r2SCAN+rVV10 with HSE06 band edges gives P42/nmc HfO2(101) on top of R-3m RbNdS2(0001) (remark: 4f levels left out) an Ev(film) - Ev(substrate) of -5.46 eV and an Ec(film) - Ec(substrate) of -2.23 eV.

r2SCAN+rVV10 with HSE06 band edges predicts that R-3m PtTe(0001) deposited on Fm-3m NaCl(100) (remark: this method failed a lab check: a barrier's change between two metals on one substrate) has a φBn of 3.70 eV and a φBp of 2.99 eV.